Simulation summary

## amorphous oxide with a metal composition of In:Ga:Zn = 2:1:2, O atom (bonded to 1 In and 3 Zn; 3.34 Å from the defect) at an O vacancy holding one H (charge -1; as H on metal; the missing O was bonded to 1 Ga and 3 Zn; nearest metals Zn at 1.7 Å, Ga at 2.1 Å, Zn at 2.5 Å, Zn at 2.8 Å and In at 2.8 Å)
HSE06 on r²SCAN geometries results
remark: such values missed their lab check; a learned potential made the glass; it may ionize in a larger cell; metals trap two of the electrons, and in HSE06 such forms are almost never as stable as charge +1
¹⁷O C_Q: -2.92 MHz